ωB97X-D3(BJ) predicts that the addition WOCl4(g) + HCOOH(g) → W(HCOO)(OH)Cl4(g) has a Hirshfeld atomic charge on tungsten in reactant 1 of 0.69 e, a d(H–O) of the reacting bond in the second reactant of 0.97 Å and a Mayer bond order of the reacting H-O bond in the second reactant of 0.95.